Calculated properties

alpha-quartz SiO2 (P3221), Ge on Si's site next to interstitial O, charge +2, spin 1, about C1 symmetry, nucleus: O with 2 Si at 1.62 Å, 2.93 Å from the atom with the most spin by r²SCAN on HSE06 geometries (remark: in a test radical the isotropic part was over 25% off the all-electron value) → isotropic hyperfine parameter a for ¹⁷O -2.19 MHz, anisotropic ¹⁷O hyperfine coupling constant b (A∥ = a + 2b) -1.10 MHz